Simulation summary

Calculations on interstitial H (Hᵢ) in TmMgGa (space group P-62m, hexagonal) with r²SCAN (remark: 4f moments left out) yield a binding energy of an extra hydrogen atom to the host lattice of -0.06 eV, an effective volume of one added hydrogen atom of 1.6 Å³ and a net cell magnetic moment change ΔM for one added H atom of 0.00 μ_B.